Computed values

| Compound | Space group | Case | Method | Remark | Result |
|---|---|---|---|---|---|
| Mn3VSe6 | No. 146 | cobalt-on-manganese substitution (Co_Mn) (site 2 of 3), 1 out of 9 | DFT (PBEsol) | not the ground state; doubtful | D(E) averaged from about 0.4 eV below to about 0.4 eV above EF 0.768 states/eV per atom; spin polarisation near the Fermi level -13.87 %; total spin moment ms of the cell 18.52 μ_B; largest atomic spin magnetic moment 2.928 μ_B |
| HfNb2TaO8 | No. 47 | - | TPSS | - | D(E) averaged from about 0.4 eV below to about 0.4 eV above EF 0.442 states/eV per atom |